DFT results

crystal & case & theory & remark & result \\
\hline
Si dangling bond (back-bonded to two Ge and one O) near the HfO2/SiO2/Si0.75Ge0.25(001) interface with Si0.75Ge0.25 strained to Si & 0.4 Å into the Si0.75Ge0.25 from interface 4, the lower (001) face of Si0.75Ge0.25 against SiO2, total charge 0, reaction: among the atoms of Si• + H2S, a step that breaks Hf-S and forms Si-S and Hf-H & LC-ωPBE & one path at one site in one model; not checked against measurements & energy of the initial state relative to the neutral dangling bond alone and H2S in the gas -0.38 eV; energy of the final state relative to the neutral dangling bond alone and H2S in the gas 0.22 eV \\
F in place of one Ti atom 0.8 Å below the Si/Ti-terminated TiSi(210) surface & axes b < c < a, F relaxes off the site & rev-vdW-DF2 & metastable, as the impurity lies lower away from the site & height of F above the clean surface's top atoms 0.49 Å; displacement of F from the lattice site 2.11 Å; distance from F to the nearest Si 1.80 Å; distance from F to the nearest Ti 2.19 Å; Bader charge of F -0.86 e; largest displacement of a host atom 0.16 Å \\